{"formula": "amorphous SiO2 dried to 1.4 free OH per nm², with strained Si atoms exposed", "case": "reaction RuO4 → RuO3* + O* (opening one of the surface's Si-O bonds), 1.45 nm² periodic slab model", "xc": "r²SCAN+rVV10", "remark": "an unconfirmed saddle; one patch of a glass that a learned potential made; the slab has a lower form", "transition-state Bader charge of the reacting Si atom [e]": 3.33, "transition-state Bader charge of the reacting Ru atom [e]": 2.37}